At the r2SCAN+rVV10 level, C8H12BGaIN4S2 in C2/m shows a Ga 4s electron count per atom (filled states) of 1.1, a normalized first moment of the occupied Ga 4s projected density of states about the VBM of -6.22 eV, a Ga 4p electron count per atom (filled states) of 1.6, a normalized first moment of the occupied Ga 4p projected density of states about the VBM of -3.34 eV, a B 2p electron count per atom (filled states) of 2.1 and a normalized first moment of the occupied B 2p projected density of states about the VBM of -3.64 eV.